crystal & space group & case & functional & remark & result & experimental value \\
\hline
RbNa$_{2}$H$_{3}$ & No. 71 & - & LDA & - & static permittivity 8.6 & - \\
nickel(II) oxide (NiO) & No. 166 & - & r²SCAN & - & net moment 0.00 μB/atom & - \\
orthorhombic bismuth metasilicate & No. 36 & +2.4% shear strain between [001] and [010] & r²SCAN & - & mean distance to the nearest neighbour 1.892 Å; shortest distance from Bi to its first shell of neighbours 2.159 Å; longest distance from Bi to its first shell of neighbours 2.599 Å & - \\
AgAl$_{3}$As$_{2}$Te$_{2}$ & No. 115 & +0.8% biaxial strain in the (100) plane & r²SCAN & without LO-TO splitting & top optical phonon 374 cm-1 & - \\
Nb$_{3}$Zn$_{2}$In & No. 123 & - & PBEsol & - & lowest optical phonon at the zone centre (negative if imaginary) 87.18 cm⁻¹ & - \\
W2N & P63/mmc & - & PBEsol & - & resistivity from phonons at 300 K (in the basal plane) 23.00 μΩ cm; resistivity from phonons at 300 K (along c) 19.85 μΩ cm; electron-phonon coupling constant λ 0.610; electrons' mean free path at 300 K 4.018 nm & W2N (β, Fm-3m): resistivity = 71 μΩ cm (298 K) \\
MgAu$_{2}$Al & No. 194 & - & r²SCAN & - & resistivity from phonons at 300 K (in the basal plane) 4.848 μΩ cm; resistivity from phonons at 300 K (along c) 9.624 μΩ cm; electron-phonon coupling constant λ 0.220; electrons' mean free path at 300 K 24.73 nm & - \\
Ta3ZrVN5 & P3m1 & - & MACE-MPA-0 (machine-learned potential) & - & lowest optical phonon at the zone centre (negative if imaginary) 45.33 cm⁻¹ & - \\
BaSrAsI & No. 160 & +1.6% biaxial strain in the (11-20) plane & MACE-MPA-0 (machine-learned potential) & - & energy relative to the unstrained cell 2.429 meV/atom; mean in-plane stress, positive in tension 0.566 GPa & - \\
ilmenite-type magnesium metasilicate & - & +6.75% shear strain between [11-20] and [0001] & rigid-ion Morse (force field) & - & energy relative to the unstrained cell 8.990 meV/atom; shear stress 4.674 GPa & - \\
Ba$_{2}$CN$_{2}$BrCl & No. 8 & - & LDA & - & energy of formation -1.93 eV/atom & - \\
LiS8 & P-1 & at 3 GPa & rVV10 & - & volume 19.6 Å³/atom & - \\